Computed values

formula	symmetry	functional	result
Sr<sub>2</sub>ZnSe<sub>3</sub>O<sub>9</sub>	P-1	r2SCAN	Zn 3d PDOS per atom integrated over occupied states 9.9; barycentre of the filled part of the Zn 3d band referenced to the valence band edge E<sub>v</sub> -4.26 eV; Se 4p PDOS per atom integrated over occupied states 2.1; barycentre of the filled part of the Se 4p band referenced to the valence band edge E<sub>v</sub> -4.78 eV; O 2p PDOS per atom integrated over occupied states 5.0; barycentre of the filled part of the O 2p band referenced to the valence band edge E<sub>v</sub> -2.57 eV
Ga<sub>3</sub>In<sub>8</sub>Sr<sub>3</sub>	Immm	r2SCAN	Ga 4p PDOS per atom integrated over occupied states 2.0; normalized first moment of the occupied Ga 4p projected density of states about E<sub>F</sub> -2.99 eV
SnIrCoMg	F-43m	r2SCAN	Sn 5p PDOS per atom integrated over occupied states 3.2; normalized first moment of the occupied Sn 5p projected density of states about E<sub>F</sub> -4.24 eV
InZrY<sub>2</sub>	P4/mmm	r2SCAN	Y 4d PDOS per atom integrated over occupied states 2.1; normalized first moment of the occupied Y 4d projected density of states about E<sub>F</sub> -1.42 eV; Zr 4d PDOS per atom integrated over occupied states 3.0; normalized first moment of the occupied Zr 4d projected density of states about E<sub>F</sub> -1.26 eV; In 5s PDOS per atom integrated over occupied states 1.1; normalized first moment of the occupied In 5s projected density of states about E<sub>F</sub> -5.85 eV
K5CmMo4O16	P2/m	r2SCAN	Mo 4d PDOS per atom integrated over occupied states 3.4; barycentre of the filled part of the Mo 4d band referenced to the valence band edge E<sub>v</sub> -4.02 eV; O 2p PDOS per atom integrated over occupied states 4.8; barycentre of the filled part of the O 2p band referenced to the valence band edge E<sub>v</sub> -2.33 eV
CuAsF<sub>6</sub>	C2/m	r2SCAN	F 2p PDOS per atom integrated over occupied states 5.4; barycentre of the filled part of the F 2p band referenced to the valence band edge E<sub>v</sub> -6.58 eV
La<sub>8</sub>C<sub>3</sub>NCl<sub>4</sub>	R-3m	r2SCAN	La 5d PDOS per atom integrated over occupied states 1.9; normalized first moment of the occupied La 5d projected density of states about E<sub>F</sub> -2.27 eV; La 4f PDOS per atom integrated over occupied states 0.2; normalized first moment of the occupied La 4f projected density of states about E<sub>F</sub> -2.27 eV; C 2p PDOS per atom integrated over occupied states 3.1; normalized first moment of the occupied C 2p projected density of states about E<sub>F</sub> -1.71 eV
Cu<sub>2</sub>BaCs<sub>2</sub>Cl<sub>6</sub>	C2/m	r2SCAN+rVV10	Cs 5p PDOS per atom integrated over occupied states 6.0; barycentre of the filled part of the Cs 5p band referenced to the valence band edge E<sub>v</sub> -8.28 eV; Ba 5p PDOS per atom integrated over occupied states 6.0; barycentre of the filled part of the Ba 5p band referenced to the valence band edge E<sub>v</sub> -12.67 eV; Cu 3d PDOS per atom integrated over occupied states 9.8; barycentre of the filled part of the Cu 3d band referenced to the valence band edge E<sub>v</sub> -0.76 eV
PuIn<sub>2</sub>KBr<sub>6</sub>	R3	r2SCAN+U	Pu 5f PDOS per atom integrated over occupied states 5.2; barycentre of the filled part of the Pu 5f band referenced to the valence band edge E<sub>v</sub> -0.81 eV; Br 4p PDOS per atom integrated over occupied states 5.4; barycentre of the filled part of the Br 4p band referenced to the valence band edge E<sub>v</sub> -2.24 eV
Pt<sub>7</sub>LaSb<sub>2</sub>P<sub>2</sub>	I4/mmm	r2SCAN	La 5d PDOS per atom integrated over occupied states 2.4; normalized first moment of the occupied La 5d projected density of states about E<sub>F</sub> -3.92 eV; La 4f PDOS per atom integrated over occupied states 0.3; normalized first moment of the occupied La 4f projected density of states about E<sub>F</sub> -3.23 eV; Pt 5d PDOS per atom integrated over occupied states 8.8; normalized first moment of the occupied Pt 5d projected density of states about E<sub>F</sub> -3.72 eV
Pd<sub>4</sub>MgSc<sub>3</sub>	R-3m	r2SCAN	Sc 3d PDOS per atom integrated over occupied states 1.8; normalized first moment of the occupied Sc 3d projected density of states about E<sub>F</sub> -2.46 eV; Pd 4d PDOS per atom integrated over occupied states 9.3; normalized first moment of the occupied Pd 4d projected density of states about E<sub>F</sub> -3.59 eV
NiZn<sub>2</sub>K<sub>3</sub>F<sub>9</sub>	P-3m1	r2SCAN+U	F 2p PDOS per atom integrated over occupied states 5.8; barycentre of the filled part of the F 2p band referenced to the valence band edge E<sub>v</sub> -2.96 eV
Ni<sub>2</sub>CoTi<sub>3</sub>	P4/mmm	r2SCAN	Ti 3d PDOS per atom integrated over occupied states 2.9; normalized first moment of the occupied Ti 3d projected density of states about E<sub>F</sub> -2.28 eV; Co 3d PDOS per atom integrated over occupied states 7.8; normalized first moment of the occupied Co 3d projected density of states about E<sub>F</sub> -2.67 eV; Ni 3d PDOS per atom integrated over occupied states 8.8; normalized first moment of the occupied Ni 3d projected density of states about E<sub>F</sub> -2.49 eV
La3NbSb5	P63/mcm	r2SCAN+rVV10	La 5d PDOS per atom integrated over occupied states 2.2; La 4f PDOS per atom integrated over occupied states 0.2; normalized first moment of the occupied La 4f projected density of states about E<sub>F</sub> -1.58 eV; Nb 4d PDOS per atom integrated over occupied states 4.2; normalized first moment of the occupied Nb 4d projected density of states about E<sub>F</sub> -2.70 eV; Sb 5s PDOS per atom integrated over occupied states 1.5
RhHgKF<sub>6</sub>	Imma	r2SCAN	F 2p PDOS per atom integrated over occupied states 5.6; barycentre of the filled part of the F 2p band referenced to the valence band edge E<sub>v</sub> -4.27 eV
RhPd2Pt6	C2/m	r2SCAN	Rh 4d PDOS per atom integrated over occupied states 8.2; normalized first moment of the occupied Rh 4d projected density of states about E<sub>F</sub> -2.50 eV; Pd 4d PDOS per atom integrated over occupied states 9.2; normalized first moment of the occupied Pd 4d projected density of states about E<sub>F</sub> -2.86 eV; Pt 5d PDOS per atom integrated over occupied states 8.9; normalized first moment of the occupied Pt 5d projected density of states about E<sub>F</sub> -3.36 eV